First-principles data

DFT (r2SCAN) predicts that Mn2FeGe in F-43m has a magnetic moment of 0.0 μB/atom.

r²SCAN+rVV10 predicts that the (001) surface of Au2S3 in C2 has a surface energy of 0.2 J/m².